formula, space group, system, method, remark, ²⁹Si Fermi contact term [MHz], axial component b of the ²⁹Si hyperfine tensor (A∥ = a + 2b) [MHz]
diamond cubic Si, Fd-3m, "Ni on Si's site, charge -1, spin 1/2, about Cs symmetry, nucleus: Si with 1 Ni at 2.27 Å and 3 Si at 2.35 to 2.39 Å, 2.27 Å from the atom with the most spin, mean of 2 alike", PBEsol on HSE06 geometries, not the lowest state that a search found; the ground state is unsure; the isotropic part lacks core polarization, -84.6, -12.0
β-N4Si3, P63/m, "nitrogen–silicon divacancy, charge +1, spin 1, on the N site with 3 Si at a mean 1.73 Å, about C1 symmetry, nucleus: Si with 4 N at 1.69 to 1.74 Å, 1.69 Å from the atom with the most spin", DD-PBE0 on HSE06 geometries, the isotropic part lacks core polarization, 12.3, -1.39
4H-CSi, -, "defect pair of boron replacing carbon and boron replacing carbon, 4H polytype, charge +1, spin 1/2, on the quasi-cubic site of C and the quasi-cubic site of C, about C1 symmetry, nucleus: Si with 3 C at 1.88 to 1.89 Å and 1 B at 1.97 Å, 1.97 Å from the atom with the most spin", r2SCAN on HSE06 geometries, probably depends on the cell's size; the isotropic part lacks core polarization, 9.39, -5.10
quartz (O2Si), P3221, "interstitial platinum atom, charge +1, spin 1/2, about C2 symmetry, nucleus: Si with 4 O at 1.60 to 1.64 Å, 3.28 Å from the atom with the most spin, mean of 2 alike", r2SCAN on HSE06 geometries, the isotropic part lacks core polarization, 2.42, -0.34